r²SCAN gives substitutional W on the Ni sublattice at the Σ5 (210)/[001] STGB in fluorite NiSi₂ (most stable site, one solute atom per 1.30 nm²) a solute-to-nearest-Si distance for the W solute of 2.45 angstrom, a q_Bader of the W solute of 0.07 e and a volume of the Voronoi polyhedron around the W solute of 14.0 Å^3. HSE gives interstitial O in amorphous In-Ga-Zn-O with an In:Ga:Zn atomic ratio of 3:2:1 (at a site where it rests at charge 0 as a peroxide ion, with O bonded to In at 2.28 Å, In at 2.43 Å, In at 2.49 Å, and O bonded to In at 2.14 Å, In at 2.20 Å, In at 2.43 Å) (remark: a learned potential made the glass; not checked against measurements, and a related check on crystals missed; one site in one model) a charge-state transition level (0/2−) referenced to the VBM of 1.04 eV. r2SCAN with semicore states gives the 36 Ga atoms in amorphous In-Ga-Zn oxide (In:Ga:Zn = 2:3:1) (defect-free, quenched sample 7) (remark: such values missed their lab check; a learned potential made the glass) an overall mean magnitude of the ⁷¹Ga NMR quadrupolar coupling C_Q of 19.3 MHz, an average absolute ⁷¹Ga NQCC (C_Q) across the 28 sites bonded to 4 O atoms of 18.3 MHz and an average absolute ⁷¹Ga NQCC (C_Q) across the 8 sites bonded to 5 O atoms of 23.0 MHz. DD-PBE0 on HSE06 geometries gives the H–Zr complex (Hᵢ–Zr_Al) in wurtzite aluminum nitride (P6₃mc) (charge +1, spin 1/2, about Cs symmetry, nucleus: Zr with 5 N at 2.04 to 2.90 Å and 1 H at 2.09 Å, part of the defect, 2.09 Å from the atom with the most spin) (remark: this charge is never the stable one; the isotropic part is numerically unsure by about 3 MHz; the isotropic part lacks core polarization) a ⁹¹Zr Fermi contact term A_iso of 16.1 MHz. GGA-PBEsol gives diffusion of the interstitial F along the coincidence interface of RuAl(110) with Ti-terminated TiN(111) (matched at 13:21 surface cells, rotated by 11.3°, TiN strained by 1.7% and -1.2%) (remark: the same calculation in r2SCAN missed its lab check; an idealized interface) an E_segr vs the same defect in bulk RuAl (<0 = bound) of -3.15 eV. r2SCAN ΔSCF on r2SCAN+rVV10 geometries gives a Cl atom (bonded to Mo) of intact adsorbed MoOCl4 on bare CoSi2(111), ending in a Si-Co-Si trilayer (coverage 0.91 per nm²) (remark: not checked against measurements; partly dissociated, with a bond stretched by over 18%; at best metastable, as a reacted form is lower; a charge-transfer final state, so the main line may lie higher) a BE(Cl 2p3/2) + Φ(adsorbate-free surface) − BE(Cl 2p3/2, Cl bonded to Mo in MoOCl₄ gas) of -2.95 eV and a Cl 2p3/2 BE shift due to final-state effects, referenced to Cl bound to Mo in MoOCl₄ vapor (WF of the adsorbate-free surface added to the BE) of -2.06 eV. r2SCAN on HSE06 geometries gives a Cd atom occupying an In lattice site (CdIn) in c-indium oxide (charge 0, spin 1/2, on the In site with 6 O at a mean 2.19 Å, about C2 symmetry, nucleus: O with 1 Cd at 2.14 Å and 3 In at 2.19 to 2.24 Å, with the most spin, mean of 2 alike) a ¹⁷O C_Q of -4.19 MHz and a ∫(ρ↑ − ρ↓) dV over the atom's Voronoi cell of 0.214 electrons. r2SCAN-D4//ωB97X-D3(BJ) predicts that the gas-phase oxidative addition MoHCp(CO)2 + SiH2Cl2 → MoH2(SiHCl2)Cp(CO)2 (remark: the same calculation in ωB97M-V missed its lab check on transition metals' reaction enthalpies; the bond is only partly broken in the product) has a 298 K reaction enthalpy of -166.6 kJ/mol. harmonic transition-state theory on r2SCAN+rVV10//rev-vdW-DF2 gives Pt(111): cyclo[C(CO)CHCHCHCH]* → cyclo[C(CO)CCHCHCH]* + H* (remark: the same calculation in rev-vdW-DF2 missed its lab check on barriers) a decadic logarithm of the forward rate coefficient in s⁻¹ at 200 °C of 0.8, a decadic logarithm of the forward rate coefficient in s⁻¹ at 300 °C of 3.1, a decadic logarithm of the forward rate coefficient in s⁻¹ at 400 °C of 4.8, a log10(k_rev/s⁻¹) at 300 °C, per site at unit coverages of 6.2 and a log₁₀ of the surface reaction probability per collision from the gas phase at 300 °C of 0.0. DD-r2SCAN gives a Zn atom occupying a Ge lattice site (ZnGe) in rutile germanium dioxide (net spin 2 μB at charge 0 and 1 μB at charge -1, in a metastable form at charge 0) (remark: a lower electronic state was found; from an extrapolated curve; such values missed their lab check) a reorganization energy in charge state 0, from the optimized geometry of charge state -1 of 1.86 eV and a HR factor, q = 0, starting at the q = -1 geometry of 48. HSE06 ΔSCF on r2SCAN geometries gives the Sr–Si complex (SrLa–SiLa) in A-lanthanum oxide (charge -2, atom: Si with 3 O at 1.71 to 1.82 Å, part of the defect) (remark: such values missed their lab check; the frozen core may make Si's shifts 10 to 20% too large) a Si 2p core-level shift with respect to Si_La in the +1 charge state of -1.75 eV. r2SCAN with semicore states gives a Ga atom (bonded to 5 O at 1.84 to 2.30 Å) in non-crystalline Ga-Zn oxide of metal composition Ga:Zn = 2:1 (defect-free, quenched sample 8) (remark: such values missed their lab check; a learned potential made the glass) a ⁷¹Ga quadrupolar coupling constant C_Q of -15.7 MHz. r²SCAN gives tetragonal titanium dioxide (P4₂/mnm) (rutile-type structure, in tension along [100], other stresses relaxed) (remark: not checked against measurements; in r2SCAN an instability sets in before the peak) an engineering tensile strain at peak stress of 27.5 %. r2SCAN on r2SCAN+rVV10 geometries predicts that a Cl atom (bonded to W) of intact adsorbed WOCl4 on pristine molybdenum (110) substrate (coverage 0.89 per nm²) (remark: partly dissociated, with a bond stretched by over 18%; at best metastable, as a reacted form is lower; a charge-transfer final state, so the main line may lie higher) has a Bader charge of Cl with the core hole (hole charge included) of 0.01 e and an extra electrons in the adsorbate's Bader volumes with the core hole relative to the ground state (overestimate of charge transfer) of 0.85. r²SCAN predicts that a Ni atom occupying a Ga lattice site (NiGa) in zinc blende gallium phosphide (F4̄3m) (net spin 3 μB at charge 0 and 2 μB at charge -1) (remark: such values missed their lab check) has a reorganization energy in charge state 0, from the optimized geometry of charge state -1 of 0.14 eV, a HR factor, q = 0, starting at the q = -1 geometry of 7.2, an energy of the effective phonon mode at charge 0, 1D configuration coordinate for the 0/-1 transition of 18 meV, a reorganization energy in charge state -1, from the optimized geometry of charge state 0 of 0.15 eV, a HR factor, q = -1, starting at the q = 0 geometry of 7.4 and an energy of the effective phonon mode at charge -1, 1D configuration coordinate for the 0/-1 transition of 19 meV. GGA-PBEsol gives polar orthorhombic ZrO₂ (space group 29) with a cation-site Ce fraction of 6.25% ((001) film at +2% biaxial strain, one quasi-random Zr30Ce2O64 cell, uniform polarization reversal through the tetragonal structure) (remark: not checked against measurements; the tetragonal structure is no minimum here, so the path may pass by others) a ferroelectric switching barrier of 34.8 meV per formula unit, an energy of the polarization-reversed state with respect to the starting state, for a fixed dopant arrangement of 2.4 meV per formula unit and a spontaneous polarization P_s (half the switched charge along c) of 43.9 μC/cm2.